First-principles data

[r2SCAN+D4] N₂O₇S₅ in No. 1: magnetic moment per atom = 0.00 μB per atom
[PBE] AgLi₅O₃ in No. 166: magnetic moment per atom = 0.03 μB per atom
[r2SCAN] ZnCo2S4 in Fd-3m: energy released on O₂ uptake = 3.72 eV per molecule, O₂ mass uptake (step 1) = 20.5 %
[PBE] Zn2PN3 in Cmc21: heat of formation = -0.35 eV/atom
[r2SCAN] InNp₂Pt₂ in No. 127: heat of formation = -0.93 eV/atom
[PBE] calcium magnesium silicide in No. 129: mass density = 2.18 g/cm3, cohesive energy Ec = 3.07 eV/atom, N(EF) = 0.05 per eV per atom
[r2SCAN] AsBe₃Eu₃P₂ in No. 189: cell volume per atom = 18.5 Å³/atom
[r2SCAN+rVV10] BaGdITe₂ in No. 62: cell volume per atom = 38.9 Å³/atom
[HSE06] Ag₂S₄SiSr in No. 23: theoretical smallest direct gap = 2.14 eV
[r2SCAN+rVV10] Br₆Hf₃Se₄Tl₂ in No. 147: mass density = 6.59 g/cm3, E_compound − E_competing phases = 7 meV atom⁻¹, cohesive energy Ec = 4.39 eV/atom
[r2SCAN] Fe₅La₂Ni₁₂ in No. 155: maximum on-site magnetic moment = 3.00 μ_B, net magnetization = 0.93 T, absolute spin polarisation at the Fermi level = 61 %, energy of the lowest non-ferromagnetic order relative to the ferromagnetic state = 52 meV per magnetic atom
[r2SCAN] CuRh₂Si in No. 62 (remark: the magnetic order is undecided): maximum on-site magnetic moment = 0.15 μ_B, net magnetization = 0.07 T, absolute spin polarisation at the Fermi level = 4 %, energy of the lowest non-ferromagnetic order relative to the ferromagnetic state = 1 meV per magnetic atom
[the RPA on formation and cohesion (on PBEsol's orbitals)] AgSnY in No. 186: RPA atomization energy per atom = 3.97 eV/atom
[r2SCAN+U] BMnO₅Sr₂ in No. 46: theoretical smallest direct gap = 1.24 eV
[r2SCAN] Nb₂Si in No. 140: magnetic moment per atom = 0.00 μB per atom
[r2SCAN fit to orders, Monte Carlo] ordered Rb₀.₅Na₀.₅MnP in No. 129, transition: Néel: T_N (fit to magnetic configurations) = 591 K